At the DFT (PBEsol) level, BaLaNi2Ru2Ge4 (C222) shows a lowest optical-branch frequency at the BZ center (negative for an imaginary mode) of 71.78 cm^-1.